Simulation summary

1. amorphous Al$_{2}$O$_{3}$ surface with an OH density of 7.2 nm⁻², full inhibitor layer of ethanethiol (bound by EtSH + OH* → C2H5S* + H2O), 1.11 nm² cell, 4.5 molecules per nm²: optB88-vdW//r2SCAN+rVV10 (remark: r2SCAN+rVV10 missed its lab check on layers' densities and losses; one patch of a glass that a learned potential made; the full layer is unfavourable at 200 °C and 100 Pa; the slab has a lower form) mean reaction energy per molecule 0.10 eV, reaction energy of putting back the most weakly held molecule 0.05 eV
2. amorphous HfO$_{2}$ surface with an OH density of 6.7 nm⁻², full inhibitor layer of butyl(dimethylamino)dimethylsilane (bound by SiMe2(nBu)(NMe2) + H* → SiC6H15* + C2H7N), 1.19 nm² cell, 2.5 molecules per nm²: r2SCAN+rVV10 (remark: this method missed its lab check on layers' densities and losses; one patch of a glass that a learned potential made) mean reaction energy per molecule -1.18 eV, reaction energy of putting back the most weakly held molecule -0.97 eV
3. bare Cu(111) slab, full inhibitor layer of FC6H4NH2 (bound by FC6H4NH2 → C6H5NF* + ½ H2), 1.48 nm² cell, 5.4 molecules per nm²: optB88-vdW//r2SCAN+rVV10 (remark: r2SCAN+rVV10 missed its lab check on layers' densities and losses; the full layer is unfavourable at 200 °C and 100 Pa) mean reaction energy per molecule -0.27 eV, reaction energy of putting back the most weakly held molecule -0.08 eV
4. bare W(110) slab, full inhibitor layer of HCOOH (bound by HCOOH → CHO2* + ½ H2), 1.48 nm² cell, 7.4 molecules per nm²: optB88-vdW//r2SCAN+rVV10 (remark: r2SCAN+rVV10 missed its lab check on layers' densities and losses; its electronic state is in doubt; the full layer is bonded otherwise than a lone molecule) mean reaction energy per molecule -2.12 eV, reaction energy of putting back the most weakly held molecule -1.26 eV
5. amorphous Si3N4 with 4.3 NH2 and 4.3 NH per nm², full inhibitor layer of trichloro(propyl)silane (bound by Si(nPr)Cl3 + H* → SiC3H7Cl2* + HCl), 1.16 nm² cell, 2.6 molecules per nm²: rev-vdW-DF2//r2SCAN+rVV10 (remark: r2SCAN+rVV10 missed its lab check on layers' densities and losses; one patch of a glass that a learned potential made; sensitive to the site; the slab has a lower form) mean reaction energy per molecule -0.20 eV, reaction energy of putting back the most weakly held molecule 0.01 eV
6. bare Ru(0001), full inhibitor layer of p-toluidine (bound by toluidine → C7H8N* + ½ H2), 1.57 nm² cell, 1.9 molecules per nm²: RPBE//r2SCAN+rVV10 (remark: r2SCAN+rVV10 missed its lab check on layers' densities and losses) mean reaction energy per molecule -0.11 eV, reaction energy of putting back the most weakly held molecule 0.13 eV
7. bare Mo(110) slab, full inhibitor layer of pivalic acid (bound by tBuCOOH → C5H9O* + O* + ½ H2), 1.54 nm² cell, 2.6 molecules per nm²: RPBE//r2SCAN+rVV10 (remark: r2SCAN+rVV10 missed its lab check on layers' densities and losses; the first product reacted further) mean reaction energy per molecule -1.97 eV, reaction energy of putting back the most weakly held molecule -1.52 eV
8. SiOCH, modeled as methylated amorphous SiO$_{2}$ with 2.8 Si-CH$_{3}$ and 1.4 OH per nm², full inhibitor layer of HCOOH (bound by HCOOH + OH* → CHO2* + H2O), 1.45 nm² cell, 1.4 molecules per nm²: HSE06-D3(BJ)//r2SCAN+rVV10 (remark: r2SCAN+rVV10 missed its lab check on layers' densities and losses; another form might fill its gaps; one patch of a glass that a learned potential made; the full layer is unfavourable at 200 °C and 100 Pa; the slab may have a lower form) mean reaction energy per molecule 0.32 eV, reaction energy of putting back the most weakly held molecule 0.55 eV